| Formula | Space group | Functional | Average volume per atom [A^3/atom] |
|---|---|---|---|
| Hg2SnSiP4 | I-4, tetragonal | DFT (PBEsol) | 23 |